Simulation summary

r2SCAN+rVV10 run on C6H12O2N2 (P-1) finished: hole mass (at 15° from [101]) = 3.2 m_e, hole mass (at 7° from [10−1]) = 5.9 m_e, hole mass (at 6° from the normal to the ac plane) = 12 m_e
r2SCAN meta-GGA run on Rb2SnSi3O9 (P63/m) finished: hole mass (in the ab plane) = 4.0 m_e, hole mass (along c) = 2.3 m_e
r2SCAN meta-GGA run on FeAu2CrS4 (P-3m1) finished: hole mass (in the ab plane) = 0.78 m_e, hole mass (along c) = 0.59 m_e
r2SCAN+rVV10 run on Ta2W2O11 (R-3m) finished: hole mass (in the ab plane) = 2.7 m_e, hole mass (along c) = 13 m_e
r2SCAN meta-GGA run on LiSr3IrO6 (C2/c) finished: hole mass (along b) = 7.0 m_e, hole mass (at 23° from the normal to the ab plane) = 14 m_e, hole mass (at 12° from [10−1]) = 40 m_e
r2SCAN+rVV10 run on wurtzite GaSb finished: hole mass (in the ab plane) = 0.35 m_e, hole mass (along c) = 0.59 m_e; vs experiment: GaSb (F-43m): hole mass = 0.06 m_e (smallest effective mass), hole mass = 0.4 m_e (approximate)
r2SCAN+rVV10 run on K2Se5 (C2/m) finished: hole mass (along b) = 0.26 m_e, hole mass (at 12° from c) = 0.48 m_e, hole mass (at 12° from the normal to the bc plane) = 1.4 m_e
r2SCAN+rVV10 run on BaBiCuSe3 (P2_1/m) finished: hole mass (along b) = 0.49 m_e, hole mass (at 14° from [10−1]) = 34 m_e
r2SCAN+rVV10 run on Cm2PoS2 (P-3m1) finished: hole mass (in the ab plane) = 0.90 m_e, hole mass (along c) = 1.8 m_e
r2SCAN+U run on Fe2HfSnO6 (P1) finished: hole mass (at 9° from [1−1−1]) = 14 m_e, hole mass (at 16° from [1−11]) = 16 m_e
r2SCAN+rVV10 run on C2H4N4O3S (P2_1/c) finished: hole mass (at 8° from the normal to the ab plane) = 1.7 m_e, hole mass (along b) = 5.1 m_e, hole mass (at 8° from a) = 7.2 m_e
r2SCAN meta-GGA run on Rb3KBi2O5 (Cm) finished: hole mass (at 4° from a) = 5.2 m_e, hole mass (along b) = 14 m_e, hole mass (at 4° from the normal to the ab plane) = 24 m_e
r2SCAN+rVV10 run on C13H10BrNO2 (P-1) finished: hole mass (along a) = 2.3 m_e, hole mass (at 7° from the normal to the ac plane) = 46 m_e
r2SCAN+rVV10 run on LiNpCl5 (C2/c) finished: hole mass (at 11° from c) = 6.9 m_e, hole mass (along b) = 7.4 m_e, hole mass (at 11° from the normal to the bc plane) = 23 m_e
r2SCAN+U+rVV10 run on Cs3Ti2Br9 (Cmc2_1) finished: hole mass (along b) = 5.5 m_e, hole mass (along a) = 15 m_e, hole mass (along c) = 29 m_e
r2SCAN+rVV10 run on BaS (P6_3/mmc) finished: hole mass (in the ab plane) = 1.7 m_e, hole mass (along c) = 0.26 m_e
r2SCAN+rVV10 run on AgSnBr3 (P2_1/m) finished: hole mass (along b) = 1.2 m_e, hole mass (at 19° from the normal to the bc plane) = 2.2 m_e, hole mass (at 19° from c) = 3.8 m_e
r2SCAN meta-GGA run on Li2DySbS4 (P2/m) finished: hole mass (at 13° from c) = 0.18 m_e, hole mass (at 13° from the normal to the bc plane) = 0.69 m_e, hole mass (along b) = 1.0 m_e
r2SCAN+rVV10 run on C17H13F4NO (P-1) finished: hole mass (along a) = 3.6 m_e
r2SCAN meta-GGA run on LiGeF5 (C2/c) finished: hole mass (at 7° from [101]) = 8.1 m_e, hole mass (along b) = 11 m_e, hole mass (at 11° from [10−1]) = 43 m_e
r2SCAN+rVV10 run on Cu2IBr3 (Pm) finished: hole mass (along a) = 0.67 m_e, hole mass (along b) = 1.4 m_e
r2SCAN+rVV10 run on C8H8S4 (P2_1/c) finished: hole mass (along b) = 8.0 m_e, hole mass (at 2° from the normal to the ab plane) = 8.6 m_e, hole mass (at 2° from a) = 25 m_e
r2SCAN meta-GGA run on Na2ScReO6 (R-3) finished: hole mass (in the ab plane) = 4.6 m_e, hole mass (along c) = 4.5 m_e
r2SCAN meta-GGA run on Dy6TeO12 (R-3) finished: hole mass (in the ab plane) = 2.8 m_e, hole mass (along c) = 11 m_e